Pt5SSe6Te3 (P3m1, No. 156), (0001) in-plane biaxial strain of +0.5% by r2SCAN+D3(BJ) -> lattice constant a 3.827 Å, density 9.492 g/cm³, mean distance to the nearest neighbour 2.560 Å, shortest distance from Pt to its first shell of neighbours 2.474 Å, longest distance from Pt to its first shell of neighbours 2.656 Å
Hf4ZrNbN6 (P3m1, No. 156), (0001) in-plane biaxial strain of -1.5% by PBE -> calculated band gap 0.00 eV
AgInO2 (P3m1, No. 156), pressurized to 4 GPa by revPBE -> density of states within about 0.2 eV of the Fermi level 0.357 states/eV per atom, mean Fermi velocity 1.236 10⁵ m/s
Cu2OSe (P3m1, No. 156) by LDA -> density of states within about 0.4 eV of the Fermi level 0.429 states/eV per atom